DFT results

Q: What does r²SCAN+rVV10 with HSE06 band edges give for the iron interstitial (Fe$_{\mathrm{i}}$) in hexagonal CdSe (remark: a lower state may be missing; such peaks were too low in GaN)?
A: The peak emission energy E$_{em}$ for hole capture at charge +1 (if radiative) is 0.62 eV.

Task: estimate the HSE06 ΔSCF on r²SCAN+rVV10 geometries result for a surface Si atom (bonded to 3 N, and to Cl of the adsorbate; 0.3 Å below the adsorbate-free surface's top heavy atom) beside intact adsorbed Cl2 on bare (0001) β-Si$_3$N$_4$ (coverage 0.67 × 10¹⁴ cm⁻²) (remark: its lab check passed, but had no case like this; the surface is metastable, as it has a lower form; at best metastable, as a reacted form is lower).
Answer: binding energy E$_b$ of the silicon 2p3/2 level with respect to the vacuum level of the surface without adsorbates (calibrated to one measured line) 107.22 eV and Si 2p3/2 binding energy shift relative to the substrate peak 0.41 eV

Q: What does r²SCAN on HSE06 geometries give for the silicon–calcium complex (SiY–CaY) in cubic Y$_2$O$_3$ (space group Ia$\bar{3}$) (charge -1, spin 1/2, on the Y site with 6 O at a mean 2.28 Å and the Y site with 6 O at a mean 2.28 Å, about C1 symmetry, nucleus: Si with 4 O at 1.66 to 1.70 Å, part of the defect, 3.75 Å from the atom with the most spin) (remark: this charge is never the stable one; the isotropic part lacks core polarization)?
A: The isotropic hyperfine interaction with the ²⁹Si nucleus is -21.2 MHz and the anisotropic ²⁹Si hyperfine constant b (A∥ = a + 2b) is -0.74 MHz.

Task: estimate the HISS result for the hydrogen–phosphorus complex (H$_{\mathrm{i}}$–P$_{\mathrm{Si}}$) in alpha-quartz SiO$_2$ (space group P3$_2$21) (M$_{tot}$ = 1 μ_B at q = +1, M$_{tot}$ = 0 μ_B at q = 0, metastable state at q = +1) (remark: one charge is never the lowest (negative U); such values missed their lab check).
Answer: E(q = +1, R$_{eq}$ of q = 0) − E(q = +1, R$_{eq}$ of q = +1) 3.09 eV and E(q = 0, R$_{eq}$ of q = +1) − E(q = 0, R$_{eq}$ of q = 0) 3.99 eV

Q: What does PBEsol on HSE06 geometries give for the hydrogen–yttrium complex (H$_{\mathrm{i}}$–Y$_{\mathrm{Hf}}$) in monoclinic HfO$_2$ (charge -1, spin 1/2, about C1 symmetry, nucleus: Y with 7 O at 2.15 to 2.35 Å and 1 H at 2.73 Å, part of the defect, 4.23 Å from the atom with the most spin) (remark: hardly checked against measurements for such a metal; this charge is never the stable one; the isotropic part lacks core polarization)?
A: The ⁸⁹Y isotropic hyperfine coupling constant is 0.06 MHz and the A$_{dip}$(⁸⁹Y) (A∥ = A$_{iso}$ + 2A_dip) is -0.04 MHz.

Q: What does LAK on r²SCAN geometries give for SnO2 (P42/mnm) with Se on 4.17% of the Sn sites (1.1×10²¹ cm⁻³) (periodic array of neutral dopants, at the undoped r2SCAN lattice, no spin-orbit coupling) (remark: not checked against measurements)?
A: The shift of the valence band maximum on doping, referenced to the host atomic cores is 0.007 eV, the Bloch spectral weight of the VB edge is 100 % and the Se share of the VB edge is 0.0 %.

Task: estimate the DFT-r2SCAN result for Hf on Al's site next to Si on Al's site in wurtzite AlN (space group P63mc) (charge 0, C1 symmetry, local vibrational mode: the only one, mostly of atoms other than the defect's Si, in a phonon gap).
Answer: fraction of the mode's kinetic energy on one N atom 1.82 Å from the defect Si atom 0.17, mode kinetic energy fraction on N at 1.83 Å from the defect Si atom (higher value of 2 such neighbors) 0.12, fraction of the mode's kinetic energy on one N atom 2.11 Å from the defect Si atom 0.09, fraction of the mode's kinetic energy localized on the defect's Si atom 0.07 and mode kinetic energy fraction on N at 1.83 Å from the defect Si atom (lower value of 2 such neighbors) 0.04

Task: estimate the ωB97M-V/SMD//B3LYP-D4 result for the aqueous oxidation of the Si-Sb bond of SiH2(OH)-SbH2 (a cluster model of antimony-doped silicon) by H2O2 with HCl (3 further explicit waters, etchant at 1 mol/L, its parts already together, multistep oxidation) (remark: this method missed its lab check; probably too high, as this functional overestimates saddles with a long O-O bond).
Answer: gas-phase electronic component of the free-energy barrier at 25 °C 70.5 kJ/mol, solvation contribution to the Gibbs free energy of activation (implicit solvent, 25 °C) -18.9 kJ/mol, zero-point vibrational energy (ZPVE) contribution to the Gibbs energy of activation at 25 °C -4.7 kJ/mol, ΔH‡_thermal (25 °C, excl. ZPE) 1.5 kJ/mol and -TΔS term in the Gibbs free energy barrier at 25 °C 47.3 kJ/mol

Q: What does rev-vdW-DF2 give for MoO$_2$Br$_2$(ads) → MoO$_2$Br(ads) + Br(ads) on Mo$_3$Si(110) (Si termination, Si precoverage 8.9 nm⁻²) (periodic surface cell of 1.35 square nanometres) (remark: this method missed its lab check on clean surfaces' barriers)?
A: The reaction barrier measured from the adsorbed reactant is 0.26 eV, the E$_{TS}$ − E(gas-phase reactant) is -2.42 eV and the transition-state energy relative to that on the clean surface, both referenced to the gas phase is 0.46 eV.

Task: estimate the LAK on r²SCAN geometries result for an In atom (bonded to 6 O; 3.66 Å from the defect) at an O vacancy (charge 0; the missing O was bonded to 1 In and 2 Ga; nearest metals Ga at 1.3 Å, Ga at 1.4 Å, In at 2.6 Å, Ga at 3.3 Å and In at 3.7 Å) in indium gallium oxide (amorphous, 1 In per 5 Ga) (remark: such values missed their lab check, which had only other elements; a learned potential made the glass; the sign means little, as η is near 1).
Answer: ¹¹⁵In nuclear quadrupole coupling constant (C_Q) 208 MHz

Task: estimate the DFT-r2SCAN result for hydrogen-doped anatase TiO$_2$ (I41/amd), 0.781% O-site substitution, 4.6×10²⁰ cm⁻³ (periodic dopants in charge state q = 0, undoped lattice parameters from r2SCAN) (remark: not checked against measurements).
Answer: change in Fermi level penetration into the conduction band caused by the spin–orbit interaction (undoped host, rigid-band model, matched electron concentration) 0.000 eV

Q: What does r²SCAN on HSE06 geometries give for a complex of vanadium replacing silicon and aluminum replacing silicon in 4H-SiC (space group P6$_3$mc) (4H polytype, charge -1, spin 1/2, on the hexagonal site of Si and the quasi-cubic site of Si, about Cs symmetry, nucleus: V with 4 C at 1.92 to 1.98 Å, part of the defect and with the most spin)?
A: The N↑ − N↓ in the atom's Voronoi cell is 0.979 electrons.

Task: estimate the r²SCAN+rVV10 result for a free-standing (110) film of 8 cation layers cut from monoclinic (P21/c) Hf0.5Zr0.5O2 (Hf and Zr in alternate planes, with 1 HF taken up on each face per 38 Å² cell) (remark: not checked against measurements; sensitive to the arrangement of H).
Answer: vertical distance from cation layer 1 to cation layer 2, counted from the face where the vacuum level is higher 1.392 Å, vertical distance from cation layer 2 to cation layer 3, counted from the face where the vacuum level is higher 2.185 Å, vertical distance from cation layer 3 to cation layer 4, counted from the face where the vacuum level is higher 1.481 Å, vertical distance from cation layer 4 to cation layer 5, counted from the face where the vacuum level is higher 2.139 Å, vertical distance from cation layer 5 to cation layer 6, counted from the face where the vacuum level is higher 1.481 Å and vertical distance from cation layer 6 to cation layer 7, counted from the face where the vacuum level is higher 2.179 Å

Task: estimate the r²SCAN+rVV10 result for a C atom (bonded to O and Mo, and to 2 Si and Ti of the surface; one of 2 alike) of intact adsorbed Mo(CO)6 on bare C54-TiSi2(001) (coverage 0.64 per nm²) (remark: the thin slab distorts; the surface is metastable, as it has a lower form; at best metastable, as a reacted form is lower).
Answer: internuclear distance of the carbon-oxygen bond 1.48 Å, internuclear distance of the carbon-molybdenum bond 2.24 Å, shortest C–Si bond length to the surface 1.90 Å, max. C-Si bond length (adsorbate-substrate) 2.10 Å, length of the C-Ti bond to the substrate 2.13 Å and vertical position with respect to the top non-H surface atom prior to adsorption 1.0 Å

Q: What does r²SCAN+rVV10 give for t-phase (P42/nmc) HfO$_2$ with La and Y dopants on 3.12% and 3.12% of the cation sites and compensating vacancies on 1.56% of the O sublattice (0 GPa, Hf$_{30}$LaYO$_{63}$ quasirandom supercell, single configuration) (remark: not checked against measurements; the tetragonal cell is distorted, and is tetragonal only on average)?
A: The shortest axis of the pseudocubic unit cell is 5.090 Å, the middle pseudocubic lattice parameter is 5.092 Å and the length of the longest pseudocubic cell edge is 5.168 Å.

Q: What does optB88-vdW//rev-vdW-DF2 give for the reaction TaBr5* + H* → TaBr4* + HBr* on Si-terminated TaSi2(10-12) precovered with 13.8 H per nm² (1.53 nm² cell) (remark: the same calculation in rev-vdW-DF2 missed its lab check on clean surfaces' barriers; the barrier may be too high, as the path starts above the reactants' lowest state; the layer rearranges into a higher form than its reference, and a lower one may exist; it binds differently on the clean surface)?
A: The transition-state energy relative to that on the clean surface, both referenced to the gas phase is 1.35 eV.